Calculated properties

crystal & method & remark & n-SBH [eV] & p-SBH [eV] \\
\hline
tetragonal NbP(001)/tetragonal K$_2$HgO$_2$(001) interface & r²SCAN+rVV10 with HSE06 band edges & this method failed a lab check: a barrier's change between two metals on one substrate & 2.31 & 0.98 \\